DFT results

AlGa2ScO6 in #146 by SevenNet-0+D3(BJ) (machine-learned potential) -> Hill-averaged shear modulus GH 85.65 GPa, modulus of elasticity (Hill average) 225.2 GPa, C11 349.1 GPa, C12 168.3 GPa, C13 124.2 GPa, C33 301.3 GPa
In2SbP in P3m1 by SevenNet-0 (machine-learned potential) -> Hill-averaged shear modulus GH 11.22 GPa, modulus of elasticity (Hill average) 30.60 GPa, C11 52.61 GPa, C12 29.17 GPa, C13 27.66 GPa, C33 62.34 GPa
ZnHg3S2Te2 in #8 by PET-OMAD-S (machine-learned potential) -> Hill-averaged shear modulus GH 15.01 GPa, modulus of elasticity (Hill average) 40.90 GPa, highest zone-center phonon frequency of the computed cell 267.9 1/cm, Poisson's ratio (Hill) 0.362, polycrystalline P-wave velocity 3.081 km s⁻¹, vt (polycrystal) 1.431 km s⁻¹
NaLiTaNbO6 in R3 by SevenNet-l3i5 (machine-learned potential) -> Hill-averaged shear modulus GH 47.20 GPa, modulus of elasticity (Hill average) 120.3 GPa, C11 164.4 GPa, C12 45.96 GPa, C13 49.90 GPa, C33 179.7 GPa